Simulation summary

When defect chalcopyrite mercury gallium selenide is calculated with at 0 K, r²SCAN, the largest clamped Pockels coefficient r is 6.75 pm/V, the largest clamped n³r over the permittivity along the field is 11.04 pm/V and the clamped n³r in the best direction is 138.9 pm/V.
When defect chalcopyrite CdGa2Se4 (I-4) is calculated with at 0 K, r²SCAN, the largest clamped Pockels coefficient r is 4.51 pm/V, the largest clamped n³r over the permittivity along the field is 7.68 pm/V and the clamped n³r in the best direction is 75.4 pm/V.
We ran at 0 K, r²SCAN on BeGeP2 (I-42d) and found that its largest clamped Pockels coefficient r is 1.20 pm/V, its clamped n³r over the permittivity along the field in the best direction is 3.31 pm/V and its largest clamped n³r is 35.6 pm/V.
When AgPN2 (I-42d) is calculated with at 0 K, r²SCAN, the largest clamped Pockels coefficient r is 1.65 pm/V, the clamped n³r over the permittivity along the field in the best direction is 1.92 pm/V and the largest clamped n³r is 21.4 pm/V.
When La₃AgSiS₇ (P6₃) is calculated with at 0 K, r²SCAN, the largest clamped Pockels coefficient r is 0.82 pm/V, the largest clamped n³r over the permittivity along the field is 0.86 pm/V and the clamped n³r in the best direction is 13.4 pm/V.
We ran at 0 K, r²SCAN+rVV10 on Sr(SH)I (P6₃mc) and found that its largest clamped Pockels coefficient r is 4.10 pm/V, its largest clamped n³r is 24.9 pm/V and its clamped n³r over the permittivity along the field in the best direction is 3.64 pm/V.
We ran at 0 K, the Pockels tensor on As₄S₄ (arsenic(II) sulfide) (C2/c) and found that its largest clamped Pockels coefficient r is 0.00 pm/V, its clamped n³r over the permittivity along the field in the best direction is 0.00 pm/V and its largest clamped n³r is 0.00 pm/V.
When CdBeSe₂ (Pna2₁) is calculated with at 0 K, r²SCAN, the largest clamped Pockels coefficient r is 2.19 pm/V, the largest clamped n³r over the permittivity along the field is 3.46 pm/V and the clamped n³r in the best direction is 33.48 pm/V.
When TlAsO₂ (Pca2₁) is calculated with at 0 K, r²SCAN+rVV10, the largest clamped Pockels coefficient r is 7.60 pm/V, the largest clamped n³r is 70.8 pm/V and the clamped n³r over the permittivity along the field in the best direction is 6.79 pm/V.
We ran at 0 K, r²SCAN+rVV10 on NaInSnO₄ (Pmc2₁) and found that its largest clamped Pockels coefficient r is 1.06 pm/V, its largest clamped n³r is 7.3 pm/V and its clamped n³r over the permittivity along the field in the best direction is 0.66 pm/V.
When β-digallium triselenide (Cc) is calculated with at 0 K, r²SCAN, the largest clamped Pockels coefficient r is 8.13 pm/V, the largest clamped n³r over the permittivity along the field is 13.41 pm/V and the clamped n³r in the best direction is 155.3 pm/V.
When SrNdGaO4 (I4mm) is calculated with at 0 K, r²SCAN, the largest clamped Pockels coefficient r is 3.58 pm/V, the largest clamped n³r over the permittivity along the field is 1.76 pm/V and the clamped n³r in the best direction is 31.6 pm/V.
When B₄C (boron carbide) (Cm) is calculated with at 0 K, r²SCAN, the largest clamped Pockels coefficient r is 0.23 pm/V, the clamped n³r over the permittivity along the field in the best direction is 0.549 pm/V and the largest clamped n³r is 4.0 pm/V.
When Mg2CdZnSe4 (I-42m) is calculated with at 0 K, r²SCAN+rVV10, the largest clamped Pockels coefficient r is 1.99 pm/V, the clamped n³r in the best direction is 23.8 pm/V and the largest clamped n³r over the permittivity along the field is 2.98 pm/V.
When Li4InSbO6 (C2) is calculated with at 0 K, r²SCAN, the largest clamped Pockels coefficient r is 0.86 pm/V, the largest clamped n³r over the permittivity along the field is 0.33 pm/V and the clamped n³r in the best direction is 5.5 pm/V.
We ran at 0 K, r²SCAN+rVV10 on Au₂Se₃ (gold(III) selenide) (Fdd2) and found that its largest clamped Pockels coefficient r is 7.02 pm/V, its largest clamped n³r is 190.0 pm/V and its clamped n³r over the permittivity along the field in the best direction is 20.22 pm/V.
We ran at 0 K, r²SCAN+rVV10 on HAsO₂ (metaarsenous acid) (Pna2₁) and found that its largest clamped Pockels coefficient r is 2.70 pm/V, its largest clamped n³r is 19.3 pm/V and its clamped n³r over the permittivity along the field in the best direction is 2.70 pm/V.